{"formula": "ZrSi2", "sg": "Cmcm, No. 63", "case": "vacancy-assisted Re migration, on Zr's site, paired with a vacancy of Zr, axes c < a < b", "xc": "r2SCAN", "net Bader charge of the Re atom in the transition state [e]": -0.91, "magnetic moment of Re at the transition state [μB]": 0, "defect relaxation volume in the saddle-point configuration [Å3]": -0.1, "shortest Re–Si separation in the transition-state geometry [Å]": 2.33}
{"formula": "Al3Nb", "sg": "I4/mmm, No. 139", "case": "vacancy-assisted Re migration, starting from Re on Al's site and a vacancy of Al, whose lowest pair has Re moved to Nb's site", "xc": "r2SCAN", "Q_Bader(Re), lowest-energy state [e]": -3.50, "m_Re, lowest-energy state [μB]": 0, "ΔV_rel (ground state) [Å3]": -4.5, "closest Re-Al contact in the lowest-energy structure [Å]": 2.59, "closest Re-Nb contact in the lowest-energy structure [Å]": 2.71}
{"formula": "TaN", "sg": "P-6m2, No. 187", "case": "(10-10) cleavage through a layer of substitutional Re on Ta sites, WC-type structure, 2.95 Re per nm² or 1 per 4 primitive cells of the plane, neutral cell, cut between atomic planes 1.70 Å apart, with N outermost on one side and Ta on the other, with Re on the relaxed surface after cleaving, on the side cut with Ta outermost", "xc": "r2SCAN", "remark": "r2SCAN probably overstates the clean faces' magnetism", "QTAIM atomic charge q(Re) [e]": 0.54, "shortest Re-N interatomic distance [Å]": 2.124, "Re height above the topmost host atom [Å]": -0.56, "atomic magnetic moment of rhenium [μB]": 0.26}
{"formula": "Al3Ru2", "sg": "I4/mmm, No. 139", "case": "vacancy-assisted Re migration, on Ru's site, paired with a vacancy of Ru", "xc": "r2SCAN", "Q_Bader(Re), lowest-energy state [e]": -3.43, "m_Re, lowest-energy state [μB]": 0, "ΔV_rel (ground state) [Å3]": 0.5, "closest Re-Al contact in the lowest-energy structure [Å]": 2.58, "closest Re-Ru contact in the lowest-energy structure [Å]": 3.10}
{"formula": "Re atom occupying an Zr site in amorphous Ru50Zr50", "case": "mean over sites", "xc": "r2SCAN", "remark": "a learned potential made the glass", "Bader effective charge of Re, positive for electron loss [e]": -0.24, "QTAIM atomic volume of Re [Å3]": 19.4, "local moment on the Re atom [μB]": 0, "first-neighbour distance of the Re atom [Å]": 2.41}
{"formula": "TiSi", "sg": "Pnma", "case": "added Re atom, having taken the site of one Si, which it pushed off", "xc": "r2SCAN", "QTAIM atomic charge q(Re) [e]": -1.19, "atomic magnetic moment of rhenium [μB]": 0, "relaxation volume [Å3]": 24.5, "shortest Re-Si interatomic distance [Å]": 2.31, "shortest Re-Ti interatomic distance [Å]": 2.48}
{"formula": "interstitial Re in amorphous Ti38B25N37", "case": "relaxed from the largest voids, mean over sites", "xc": "r2SCAN", "remark": "a learned potential made the glass", "atoms-in-molecules (AIM) charge on Re at the saddle of the easiest diffusion jump [e]": 0.20, "volume enclosed by the zero-flux surfaces around Re at the lowest-barrier hop's saddle point [Å3]": 18.0, "magnetic moment of Re at the saddle point of the lowest-barrier hop [μB]": 0.1, "minimum Re–neighbour separation at the saddle point of the most facile hop [Å]": 1.99}